Computed values

TeS2 (space group P63/mmc) | r2SCAN50 | theoretical band-gap energy: 2.6 eV
cinnabar (mercury sulfide) | B3LYP | theoretical direct band gap: 2.720 eV [observed: band gap = 2.0 eV (α (cinnabar, hexagonal))]